An Ag substitutional on Cu (AgCu) in Cu2 Ga2 Mg1 Sc1 (No. 164) (site fraction 1/12) was studied in DFT (PBEsol), where its density of states N(E) averaged over approximately E_F ± 0.4 eV equals 0.421 states/eV per atom.
Within r2SCAN+D3(BJ)-ATM, ScCu2O4 (C2/c) (remark: doubtful: the cells may differ in a second way, such as a distortion that only some of them made, so their differences needn't come from the stated change) is found to have a density of states N(E) averaged over approximately E_F ± 0.4 eV of 0.254 states/eV per atom, a spin polarisation of the electronic states near the Fermi level of 90.03 % and a maximum site-projected spin moment of 0.349 μ_B.
Within r2SCAN+SOC, a neutral C vacancy defect (VC) in C1 Hf2 N1 (No. 160) (28 atoms per supercell) is found to have a density of states N(E) averaged over approximately E_F ± 0.4 eV of 0.381 states/eV per atom.
A Mo substitutional on Ru (MoRu) in O6 Ru2 Zn1 (No. 136) (site fraction 1/8) was studied in HSE06 hybrid DFT (remark: doubtful: the average over energy may be far from the value at the Fermi level itself, and can even change the other way), where its density of states N(E) averaged over approximately E_F ± 0.4 eV equals 0.334 states/eV per atom.
A Ge substitutional on Si (GeSi) in As1 S2 Si1 Y4 (No. 10) (site fraction 1/4) was studied in HSE06 hybrid DFT (remark: doubtful), where its density of states N(E) averaged over approximately E_F ± 0.4 eV equals 0.185 states/eV per atom.
Within HSE06 hybrid DFT, a La substitutional on Ca (LaCa) in Au2 Ca1 Pd3 (No. 191) (site fraction 1/6) is found to have a density of states N(E) averaged over approximately E_F ± 0.4 eV of 0.331 states/eV per atom.
AuSb (Pnma) was studied in BEEF-vdW, where its density of states N(E) averaged over approximately E_F ± 0.4 eV equals 0.373 states/eV per atom.
Within r2SCAN meta-GGA, Ag4 Al1 Au1 Cu3 (No. 8) is found to have a density of states N(E) averaged over approximately E_F ± 0.4 eV of 0.283 states/eV per atom and an excess enthalpy over a mechanical mixture of Cm Ag₄Au₄Al and Cm Cu₄Ag₄Al of -6.163 meV atom⁻¹.
Within DFT-LDA, Sc5GeSe5 (C2/m) is found to have a density of states N(E) averaged over approximately E_F ± 0.4 eV of 0.251 states/eV per atom.
Within HSE06 hybrid DFT, a Co substitutional on Ni (CoNi) (site 5 of 5) in Fe1 Mn1 Ni6 (No. 123) (dopant: Co, 8.33%) is found to have a density of states N(E) averaged over approximately E_F ± 0.4 eV of 0.229 states/eV per atom, a spin polarisation of the electronic states near the Fermi level of -9.37 %, a cell spin magnetic moment of 24.5 μ_B and a maximum site-projected spin moment of 3.949 μ_B.
Within HSE06 hybrid DFT, a neutral Se vacancy defect (VSe) (site 2 of 3) in La1 Se5 Y4 (No. 166) (30 atoms per supercell) is found to have a density of states N(E) averaged over approximately E_F ± 0.4 eV of 0.455 states/eV per atom.
Within r2SCAN meta-GGA, Al4 Fe1 Os1 (No. 26) is found to have a density of states N(E) averaged over approximately E_F ± 0.4 eV of 0.419 states/eV per atom, a spin polarisation of the electronic states near the Fermi level of 14.34 % and a maximum site-projected spin moment of 1.564 μ_B.
Within r2SCAN+SOC, S substituting for Se (next to 3 Y) in La3Y2Se6 (C2/m) (1 in 18) is found to have a density of states N(E) averaged over approximately E_F ± 0.4 eV of 0.328 states/eV per atom.
A neutral Se vacancy in Hf4AlC2Se (P-6m2) (32-atom cell) was studied in HSE06 hybrid DFT, where its density of states N(E) averaged over approximately E_F ± 0.4 eV equals 0.218 states/eV per atom.
Within SG4, Mo2 Ta3 (No. 123) is found to have a density of states N(E) averaged over approximately E_F ± 0.4 eV of 0.911 states/eV per atom.
Within HSE06 hybrid DFT, a neutral Co vacancy defect (VCo) in Al4 Co1 Cu1 (No. 156) (24 atoms per supercell) is found to have a density of states N(E) averaged over approximately E_F ± 0.4 eV of 0.289 states/eV per atom, a spin polarisation of the electronic states near the Fermi level of -7.28 %, a cell spin magnetic moment of 2.603 μ_B and a maximum site-projected spin moment of 1.029 μ_B.
Within r2SCAN+rVV10, a Pb substitutional on Al (PbAl) (13-fold site) in Al3 Fe1 Mn2 (No. 123) (site fraction 1/12) is found to have a density of states N(E) averaged over approximately E_F ± 0.4 eV of 0.620 states/eV per atom, a spin polarisation of the electronic states near the Fermi level of -29.16 %, a cell spin magnetic moment of 24.96 μ_B and a maximum site-projected spin moment of 3.354 μ_B.
In1 N1 Sc1 Ti1 Zn1 (No. 47) was studied in DFT-LDA, where its density of states N(E) averaged over approximately E_F ± 0.4 eV equals 0.666 states/eV per atom.
SrPdSb (I41md) was studied in HSE06 hybrid DFT, where its density of states N(E) averaged over approximately E_F ± 0.4 eV equals 0.360 states/eV per atom.
Within r2SCAN meta-GGA, Co5 Ir3 (No. 139) is found to have a density of states N(E) averaged over approximately E_F ± 0.4 eV of 1.013 states/eV per atom, a spin polarisation of the electronic states near the Fermi level of -39.46 % and a maximum site-projected spin moment of 2.085 μ_B.
A neutral Hf-on-Al antisite (HfAl) (site 1 of 2) in Al3 Hf1 Zr12 (No. 123) (32 atoms per supercell) was studied in r2SCAN meta-GGA, where its density of states N(E) averaged over approximately E_F ± 0.4 eV equals 1.048 states/eV per atom.
An Al substitutional on B (AlB) in B1 Ni1 (No. 15) (site fraction 1/16) was studied in HSE06 hybrid DFT, where its density of states N(E) averaged over approximately E_F ± 0.4 eV equals 0.314 states/eV per atom.
Fe1 Ni9 Pt2 (No. 123) was studied in r2SCAN meta-GGA, where its density of states N(E) averaged over approximately E_F ± 0.4 eV equals 0.915 states/eV per atom, its spin polarisation of the electronic states near the Fermi level equals -66.24 % and its maximum site-projected spin moment equals 3.194 μ_B.
H-phase Ti₂AlC was studied in vdW-DF2, where its density of states N(E) averaged over approximately E_F ± 0.4 eV equals 0.411 states/eV per atom.